Formula, Space group, Theory, Result
InAlP2, "P-4m2, no. 115", PBEsol, average electron effective mass 0.33 m0
Ga3P2As, "Cm, no. 8", PBEsol, average volume per atom 20.9 Å^3/atom
TiZrGe, "Cmcm, no. 63", PBEsol, unit-cell parameter a 3.827 Å; b 10.02 Å; unit-cell parameter c 5.589 Å; ρ 6.560 g cm⁻³; average nearest-neighbor distance 2.656 Å; average nearest-neighbor distance around Ge (CN = 9) 2.758 Å
GaInNAs, "P3m1, no. 156", PET-OMat-S (machine-learned potential), c44 26.57 GPa; highest zone-center phonon frequency of the computed cell 500.0 cm-1